Computed values

According to r²SCAN, NbMnRuGa [F-43m] has a G of 61.0 GPa, a Young's modulus of 164 GPa, a Poisson's ratio ν of 0.35, a ρ_calc of 8.93 g cm⁻³, an inverse volume compressibility of 177 GPa and a universal anisotropy index A^U of 2.9. At the r²SCAN level, tetragonal Ti2Pt2Zn [P4/mbm] shows a G of 51.9 GPa, a Young's modulus of 141 GPa, a Poisson's ratio ν of 0.36, a ρ_calc of 11.3 g cm⁻³, an inverse volume compressibility of 172 GPa and a universal anisotropy index A^U of 0.95. According to r2SCAN+U, trigonal SrFeRhO6 [P312] has a G of 43.7 GPa, a Young's modulus of 115 GPa, a Poisson's ratio ν of 0.31, a ρ_calc of 4.83 g cm⁻³, an inverse volume compressibility of 94.9 GPa and a universal anisotropy index A^U of 1.1. According to r²SCAN, monoclinic La2SiO4(CN2) [P2_1/c] has a G of 43.7 GPa, a Young's modulus of 114 GPa, a Poisson's ratio ν of 0.30, a ρ_calc of 5.06 g cm⁻³, an inverse volume compressibility of 93.8 GPa and a universal anisotropy index A^U of 0.63. According to r2SCAN+rVV10, BiAsO3 [P21/c] has a G of 29.2 GPa, a Young's modulus of 69.9 GPa, a Poisson's ratio ν of 0.20, a ρ_calc of 7.38 g cm⁻³, an inverse volume compressibility of 36.4 GPa and a universal anisotropy index A^U of 0.69. According to r2SCAN+rVV10, PuBr3-type neodymium(III) bromide has a G of 15.2 GPa, a Young's modulus of 38.2 GPa, a Poisson's ratio ν of 0.26, a ρ_calc of 5.35 g cm⁻³, an inverse volume compressibility of 21.9 GPa and a universal anisotropy index A^U of 1.8. In experiments on NdBr3 (Cmcm), the density is 5.3 g/cm³ (orthorhombic, 298 K). At the r²SCAN level, La2Y3Ru2 [C2/m] shows a G of 23.4 GPa, a Young's modulus of 60.2 GPa, a Poisson's ratio ν of 0.29, a ρ_calc of 6.31 g cm⁻³, an inverse volume compressibility of 45.3 GPa and a universal anisotropy index A^U of 0.23. According to r²SCAN, NbAsTe [Immm] has a G of 56.8 GPa, a Young's modulus of 142 GPa, a Poisson's ratio ν of 0.25, a ρ_calc of 7.65 g cm⁻³, an inverse volume compressibility of 93.6 GPa and a universal anisotropy index A^U of 0.40.